DFT results

## a-InGaZnO₄ cooled at a rate of 270 × 10¹² K/s, Zn atom (bonded to 4 O at 1.91 to 2.09 Å), defect-free, quenched sample 5
r²SCAN with semicore states results
remark: such values missed their lab check; a learned potential made the glass
electric quadrupole interaction constant C_Q(⁶⁷Zn): 25.9 MHz